Simulation summary

Crystal  Space group  Method  Hill shear modulus [GPa]  VRH-averaged elastic modulus E [GPa]  Poisson's ratio (Hill)  Polycrystalline longitudinal elastic wave velocity vl [km s⁻¹]  Aggregate shear-wave velocity VS [km s⁻¹]  Debye temperature from elastic constants [K]
barium metaniobate (BaNb2O6)  C2/m, no. 12  PET-MAD-S 1.6 (machine-learned potential)  40.12  103.9  0.294  5.280  2.850  378.6